Within HSE06, SnGe<sub>2</sub>C (R3m, No. 160) (P = 2 GPa) is found to have a DOS within ~0.2 eV of E<sub>F</sub> of 0.019 states/eV per atom.